Computed values

With HSE06 on r2SCAN geometries, we obtain for an O atom (neighbours Ga at 1.81 Å (which has 4 O), Zn at 1.98 Å (4 O), In at 2.14 Å (5 O); 3.23 Å from the defect) at an O vacancy holding one H (charge -1; as H on metal; the missing O was bonded to 2 In and 1 Ga; nearest metals Ga at 1.6 Å, In at 2.3 Å, Ga at 3.3 Å, In at 3.6 Å and In at 3.7 Å) in amorphous InGaZnO4 of low density (4.75 g/cm³) (remark: such values missed their lab check; a learned potential made the glass; metals trap two of the electrons, and in HSE06 such forms are almost never as stable as charge +1; the sign means little, as η is near 1) a ¹⁷O QCC (C_Q) of 4.95 MHz and a quadrupolar asymmetry parameter ηQ of 0.96.